magnesium boron nitride (P4/mmm) by MACE-MPA-0 (machine-learned potential) -> elastic stiffness coefficient c44 33.59 GPa, Poisson's ratio (Voigt–Reuss–Hill average) 0.269, isotropic aggregate VP 7.612 km s⁻¹, vt (polycrystal) 4.282 km s⁻¹, θD from the mean sound velocity 639.7 K
NaCdPO4 (I-4) by MACE-MPA-0 (machine-learned potential) -> elastic stiffness coefficient c44 18.28 GPa, Poisson's ratio (Voigt–Reuss–Hill average) 0.346, isotropic aggregate VP 4.520 km s⁻¹, vt (polycrystal) 2.192 km s⁻¹, θD from the mean sound velocity 290.5 K
Ba2SbBr (R-3m) by PET-OMAD-S (machine-learned potential) -> elastic stiffness coefficient c44 17.60 GPa, Poisson's ratio (Voigt–Reuss–Hill average) 0.246, isotropic aggregate VP 2.885 km s⁻¹, vt (polycrystal) 1.675 km s⁻¹, θD from the mean sound velocity 160.8 K
V2SrBa2O8 (R-3m) by revPBE0 -> elastic stiffness coefficient c44 26.71 GPa, Γ-point frequency of the computational cell's topmost phonon branch 921.2 1/cm, Poisson's ratio (Voigt–Reuss–Hill average) 0.320, isotropic aggregate VP 4.778 km s⁻¹, vt (polycrystal) 2.456 km s⁻¹, θD from the mean sound velocity 326.4 K
NiCoPd10 (I4/mmm) by PET-OMat-S (machine-learned potential) -> elastic stiffness coefficient c44 78.48 GPa, Poisson's ratio (Voigt–Reuss–Hill average) 0.347, isotropic aggregate VP 4.563 km s⁻¹, vt (polycrystal) 2.210 km s⁻¹, θD from the mean sound velocity 302.4 K
Ta2MgC (P63/mmc) by MACE-MPA-0 (machine-learned potential) -> elastic stiffness coefficient c44 44.26 GPa, Poisson's ratio (Voigt–Reuss–Hill average) 0.314, isotropic aggregate VP 4.478 km s⁻¹, vt (polycrystal) 2.332 km s⁻¹, θD from the mean sound velocity 311.6 K
PtCaSi (P4/nmm) by MACE-MPA-0 (machine-learned potential) -> elastic stiffness coefficient c44 38.22 GPa, Poisson's ratio (Voigt–Reuss–Hill average) 0.339, isotropic aggregate VP 3.913 km s⁻¹, vt (polycrystal) 1.931 km s⁻¹, θD from the mean sound velocity 235.1 K
Pd2NbTa (P4/mmm) by MACE-MPA-0 (machine-learned potential) -> elastic stiffness coefficient c44 96.86 GPa, Poisson's ratio (Voigt–Reuss–Hill average) 0.349
RhIrMo2 (I4/mmm) by MACE-MPA-0 (machine-learned potential) -> elastic stiffness coefficient c44 196.2 GPa, Poisson's ratio (Voigt–Reuss–Hill average) 0.267, isotropic aggregate VP 6.307 km s⁻¹, vt (polycrystal) 3.555 km s⁻¹, θD from the mean sound velocity 478.7 K
GaAlTa4 (I422) by PET-MAD-S 1.6 (machine-learned potential) -> elastic stiffness coefficient c44 91.68 GPa, Poisson's ratio (Voigt–Reuss–Hill average) 0.280, isotropic aggregate VP 4.603 km s⁻¹, vt (polycrystal) 2.545 km s⁻¹, θD from the mean sound velocity 329.3 K
Hg2Mg2SSe3 (P3m1) by PBEsol -> elastic stiffness coefficient c44 12.57 GPa, Poisson's ratio (Voigt–Reuss–Hill average) 0.372, isotropic aggregate VP 3.536 km s⁻¹, vt (polycrystal) 1.597 km s⁻¹, θD from the mean sound velocity 179.7 K
YbRb2Cl4 (I4/mmm) by PET-OMat-S (machine-learned potential) -> elastic stiffness coefficient c44 5.19 GPa, Poisson's ratio (Voigt–Reuss–Hill average) 0.357, isotropic aggregate VP 2.760 km s⁻¹, vt (polycrystal) 1.301 km s⁻¹, θD from the mean sound velocity 135.8 K
SnCsSb (R3m) by PET-OMat-S+D3(BJ) (machine-learned potential) -> elastic stiffness coefficient c44 14.92 GPa, Poisson's ratio (Voigt–Reuss–Hill average) 0.257, isotropic aggregate VP 2.838 km s⁻¹, vt (polycrystal) 1.623 km s⁻¹, θD from the mean sound velocity 155.6 K
CsFeF6 (R-3m) by PBEsol -> elastic stiffness coefficient c44 2.79 GPa, largest local magnetic moment (spin contribution) 2.240 μ_B, Poisson's ratio (Voigt–Reuss–Hill average) 0.324, isotropic aggregate VP 2.360 km s⁻¹, vt (polycrystal) 1.203 km s⁻¹, θD from the mean sound velocity 155.0 K
NiRhCaGe2 (I-4m2) by SevenNet-l3i5 (machine-learned potential) -> elastic stiffness coefficient c44 32.50 GPa, Poisson's ratio (Voigt–Reuss–Hill average) 0.345, isotropic aggregate VP 4.389 km s⁻¹, vt (polycrystal) 2.135 km s⁻¹, θD from the mean sound velocity 274.0 K
IrRbS2 (R-3m) by PET-MAD-S 1.6 (machine-learned potential) -> elastic stiffness coefficient c44 37.29 GPa, Poisson's ratio (Voigt–Reuss–Hill average) 0.261, isotropic aggregate VP 4.390 km s⁻¹, vt (polycrystal) 2.498 km s⁻¹, θD from the mean sound velocity 299.1 K
PbAg2BeSe4 (I-4) by PBEsol -> elastic stiffness coefficient c44 21.00 GPa, Poisson's ratio (Voigt–Reuss–Hill average) 0.370, isotropic aggregate VP 3.512 km s⁻¹, vt (polycrystal) 1.594 km s⁻¹, θD from the mean sound velocity 184.2 K
BaScPdCd (R3m) by MACE-MPA-0 (machine-learned potential) -> elastic stiffness coefficient c44 14.70 GPa, Poisson's ratio (Voigt–Reuss–Hill average) 0.324, isotropic aggregate VP 2.743 km s⁻¹, vt (polycrystal) 1.400 km s⁻¹, θD from the mean sound velocity 150.3 K
Hg3Cd4MgSe8 (P3m1) by PET-MAD-S 1.6+D3(BJ) (machine-learned potential) -> elastic stiffness coefficient c44 12.97 GPa, Poisson's ratio (Voigt–Reuss–Hill average) 0.362, isotropic aggregate VP 3.347 km s⁻¹, vt (polycrystal) 1.557 km s⁻¹, θD from the mean sound velocity 171.1 K
TaNi5Al4 (P4/mmm) by PET-OMat-S (machine-learned potential) -> elastic stiffness coefficient c44 118.5 GPa, Poisson's ratio (Voigt–Reuss–Hill average) 0.327
Cd4S3Te (P-4m2) by Stillinger-Weber (force field) -> elastic stiffness coefficient c44 38.06 GPa, Poisson's ratio (Voigt–Reuss–Hill average) 0.254, isotropic aggregate VP 4.375 km s⁻¹, vt (polycrystal) 2.511 km s⁻¹, θD from the mean sound velocity 277.2 K
Ta2Na2SeS3 (P3m1) by PET-OMat-S (machine-learned potential) -> elastic stiffness coefficient c44 39.12 GPa, Poisson's ratio (Voigt–Reuss–Hill average) 0.258, isotropic aggregate VP 4.572 km s⁻¹, vt (polycrystal) 2.610 km s⁻¹, θD from the mean sound velocity 325.9 K
Pb2Mg2Sr (I4/mmm) by PET-MAD-S 1.6 (machine-learned potential) -> elastic stiffness coefficient c44 3.61 GPa, Poisson's ratio (Voigt–Reuss–Hill average) 0.421, isotropic aggregate VP 2.628 km s⁻¹, vt (polycrystal) 0.973 km s⁻¹, θD from the mean sound velocity 104.8 K
Nb2Ta3TiN6 (R32) by PET-OMat-S (machine-learned potential) -> elastic stiffness coefficient c44 157.5 GPa, Poisson's ratio (Voigt–Reuss–Hill average) 0.279, isotropic aggregate VP 6.975 km s⁻¹, vt (polycrystal) 3.865 km s⁻¹, θD from the mean sound velocity 582.8 K
Al2IrRh (Fm-3m) by PBEsol -> elastic stiffness coefficient c44 128.8 GPa, Poisson's ratio (Voigt–Reuss–Hill average) 0.312, isotropic aggregate VP 5.751 km s⁻¹, vt (polycrystal) 3.009 km s⁻¹, θD from the mean sound velocity 423.3 K
Ga4Rh3Ru (P4/mmm) by PET-OMAD-S (machine-learned potential) -> elastic stiffness coefficient c44 87.49 GPa, Poisson's ratio (Voigt–Reuss–Hill average) 0.316, isotropic aggregate VP 5.288 km s⁻¹, vt (polycrystal) 2.743 km s⁻¹, θD from the mean sound velocity 385.5 K
ZrGeO4 (I41/a), at 10 GPa by PET-OMAD-S (machine-learned potential) -> elastic stiffness coefficient c44 83.39 GPa, Poisson's ratio (Voigt–Reuss–Hill average) 0.336, isotropic aggregate VP 7.857 km s⁻¹, vt (polycrystal) 3.909 km s⁻¹, θD from the mean sound velocity 607.0 K
Mg3AlN3 (P4/mmm) by SevenNet-0 (machine-learned potential) -> elastic stiffness coefficient c44 19.14 GPa, Poisson's ratio (Voigt–Reuss–Hill average) 0.312
SnB2TiO6 (R-3) by MACE-MPA-0 (machine-learned potential) -> elastic stiffness coefficient c44 28.17 GPa, Poisson's ratio (Voigt–Reuss–Hill average) 0.327, isotropic aggregate VP 6.472 km s⁻¹, vt (polycrystal) 3.280 km s⁻¹, θD from the mean sound velocity 485.9 K
Ni2RuTi (P4/mmm) by MACE-MPA-0 (machine-learned potential) -> elastic stiffness coefficient c44 145.6 GPa, Poisson's ratio (Voigt–Reuss–Hill average) 0.299, isotropic aggregate VP 5.974 km s⁻¹, vt (polycrystal) 3.199 km s⁻¹, θD from the mean sound velocity 455.5 K
GaCo2Sr2Ge (P4mm) by SevenNet-l3i5 (machine-learned potential) -> elastic stiffness coefficient c44 16.00 GPa, Poisson's ratio (Voigt–Reuss–Hill average) 0.312, isotropic aggregate VP 3.782 km s⁻¹, vt (polycrystal) 1.975 km s⁻¹, θD from the mean sound velocity 229.4 K
KTaN2 (I-42d) by PET-MAD-S 1.6 (machine-learned potential) -> elastic stiffness coefficient c44 17.57 GPa, Poisson's ratio (Voigt–Reuss–Hill average) 0.320, isotropic aggregate VP 3.841 km s⁻¹, vt (polycrystal) 1.975 km s⁻¹, θD from the mean sound velocity 249.1 K